DFT results

ωB97M-V//ωB97X-D3(BJ) run on gaseous WO2Et, name: ethyldioxotungsten (remark: not checked against measurements) finished: adiabatic IP = 8.33 eV
CCSD(T)//ωB97X-D3(BJ) run on gaseous Ga(CF3), name: (trifluoromethyl)gallium (remark: not checked against measurements) finished: adiabatic IP = 8.63 eV, EA (vertical) = 0.54 eV, AEA = 0.62 eV, VDE (anion) = 0.68 eV